First-principles data

## CoAs (space group P63/mmc)
DFT-LDA results
average DOS within approximately ±0.2 eV of the Fermi level: 0.597 states/eV per atom
Fermi-surface average of v_F: 5.027 10⁵ m/s

## Al₂ZnSiO₆ (space group P-3m1), at 1.5 GPa
MACE-MPA-0+D3(BJ) (machine-learned potential) results
mean atomic volume: 10.0 A^3/atom

## Sb3N5 (space group Cmcm)
SevenNet-l3i5 (machine-learned potential) results
ΔE_f: 0.62 eV atom⁻¹

## Ti₄ZrN₅ (space group I4/m), -2.4% uniaxial strain along [100]
PET-MAD-S 1.6 (machine-learned potential) results
energy relative to the unstrained structure: 8.469 meV per atom
σ (uniaxial, tension positive): -11.23 GPa